DFT results

Compound, Symmetry, System, Functional, Remark, ΔEf [eV/atom], expt.
In4AlGaAs4Sb2, P3m1, 2/2 SL, DFT (PBE), doubtful: it includes the strain energy of another functional's geometry, -0.20, -
Pb2CGe, R3m, -, WC, -, 1.04, -
CdTiCSe, Pmm2, -, DFT (PBE), -, -0.10, -
CdZnSSe, R3m, -, PET-OMAD-S (machine-learned potential), -, -0.66, -
Cu3Se2, P4mm, -, r2SCAN meta-GGA, doubtful: it includes the strain energy of another functional's geometry, -0.13, "Cu3Se2 (P-421m): formation enthalpy = -96.8 kJ/mol (298.15 K, mean of direct synthesis calorimetry and electrochemical cell results)"
LaNi2Ge2, I4/mmm, -, r2SCAN meta-GGA, doubtful: it includes the strain energy of another functional's geometry, -0.70, -
PdPtTe2, P21/m, -, PET-OMAD-S (machine-learned potential), -, -0.28, -
Ta2Mo2CN, P2/m, -, revPBE, doubtful: it includes the strain energy of another functional's geometry, -0.42, -